crystal & space group & case & method & result \\
\hline
CoRh2W & Amm2 & Ni_Co defect, 1 out of 8 & r²SCAN & DOS within ~0.4 eV of E_F 0.577 states/eV per atom; spin polarisation in the vicinity of the Fermi level -2.18 %; net spin magnetization integrated over the cell 9.614 Bohr magnetons; maximum atom-resolved spin moment 1.578 Bohr magnetons \\
PdPt4V5 & P4/mmm & Au_Pt defect (site 2 of 2), 25% Au substitution & HSE06 & DOS within ~0.4 eV of E_F 0.482 states/eV per atom \\
Al8Ni4Mg & C2/m & - & r²SCAN & DOS within ~0.4 eV of E_F 0.309 states/eV per atom \\
9R-RuBaO3 & - & Se_Ru defect (site 1 of 2), 1 out of 6 & HSE06 & DOS within ~0.4 eV of E_F 0.124 states/eV per atom \\